CoPdSn2 [P-3m1], (10-10) surface, 3.4 Å film
functional: GGA-PBEsol
computed VBM–CBM gap: 0.0 eV

Co7FeNb8Si8 [Fmm2, no. 42], close pair
functional: GAM
remark: doubtful: it includes the strain energy of another functional's geometry
energy of the pair relative to the two isolated defects: -0.036 eV

Ca3PBrCl2 [P4/mmm, no. 123]
functional: HSE
computed VBM–CBM gap: 2.7 eV

Cu7Al3 [C2/m], (110) surface, 3.6 Å film
functional: DFT-LDA
remark: doubtful: the cells may differ in a second way, such as a distortion that only some of them made, so their differences needn't come from the stated change
vacuum work function: 4.7 eV

Al2CuAg2 (11-20) surface [R3m, no. 160], 4.3 Å film
functional: r2SCAN+rVV10
vacuum work function: 4.2 eV

ordered VSe0.5S0.5 [Pmc21, no. 26]
functional: GGA-PBEsol
optical reflectivity at a wavelength of 589 nm: 54.09 %
refractive index n (λ = 589 nm): 3.305
refractive index n (λ = 193 nm): 2.139
Im(ñ) at 193 nm: 2.502

Al2ZnY3 [P-3m1, no. 164]
functional: GGA-PBEsol
electronic density of states near the Fermi level (within about 0.4 eV): 0.556 states/eV per atom
G_VRH: 41.06 GPa
Hill-averaged Young's modulus: 102.8 GPa
elastic constant C11: 141.7 GPa
elastic constant C12: 41.14 GPa
elastic constant C13: 24.46 GPa

Pt2LaB2C (100) surface [I4/mmm, no. 139], 9.6 Å film
functional: r2SCAN+SOC
computed VBM–CBM gap: 0.0 eV
experiment: bulk Pt2LaB2C (LuNi2B2C type, I4/mmm): band gap = 0 eV (a metal, no gap)